Calculated properties

When Ga₂AlSb₃ in C2/m, No. 12 (+2% biaxial strain in the (001) plane, other dimensions held) is calculated with PET-OMat-S (machine-learned potential), the energy relative to the unstrained cell is 6.555 meV/atom and the mean in-plane stress, positive in tension is 2.126 GPa.
We ran PET-MAD-S 1.6 (machine-learned potential) on InGaN₂ in P3m1, No. 156 and found that its elastic constant C44 is 62.87 GPa, its Poisson's ratio (Hill average) is 0.298, its Vickers hardness (empirical estimate) is 11.15 GPa, its longitudinal speed of sound in a polycrystal is 6.256 km/s, its transverse speed of sound in a polycrystal is 3.354 km/s and its elastic Debye temperature is 469.0 K.
We ran PBEsol on Sr₂TiSnO₆ in P4/mmm, No. 123 (at 7.5 GPa) and found that its change in volume is -3.942 %.
We ran r2SCAN on La₃FeAl₂O₉ in P4/mmm, No. 123 (at 8 GPa) (remark: doubtful: the k-mesh, or the interpolation on it, may be too coarse) and found that its net moment is 0.28 μB/atom.
We ran PBE on a two-dimensional (2D) nanosheet of Pt₃S₃Te₂Se (+1% biaxial strain in its plane) and found that its theoretical smallest direct gap is 1.272 eV.
When HfZrNbN₃ in P3m1, No. 156 (+3% uniaxial strain along [0001]) is calculated with PBE, the density of states within about 0.2 eV of the Fermi level is 0.348 states/eV per atom and the uniaxial stress, positive in tension is 9.094 GPa.
We ran PBEsol on Ti3PtSi4 in Pm (-2% uniaxial strain along [001]) and found that its longest distance from Ti to its first shell of neighbours is 2.725 Å.
We ran r2SCAN on a sheet of ZrPtS2Se2 (remark: doubtful) and found that its ionization energy is 5.92 eV.
When unstrained BiFeO3 (perovskite, R3c) is measured, the ordered moment is 3.7 μB (for Fe, neutron diffraction). When α-BiFeO₃ (+3.6% biaxial strain in the (0001) plane) is calculated with PBE, the largest spin moment on one atom is 3.675 μB.
When BiGaO₃ in R3c, No. 161 is calculated with WC, the hole mass (harmonic mean over directions) is 1.498 m_e.
When Co₂Ni₂SiGe₃ in Pm, No. 6 is calculated with LDA, the density of states within about 0.2 eV of the Fermi level is 0.362 states/eV per atom.
When Au₃In₄Sn₂ in P-3m1, No. 164 (+0.75% uniaxial strain along [0001]) is calculated with PBE, the density of states within about 0.2 eV of the Fermi level is 0.365 states/eV per atom.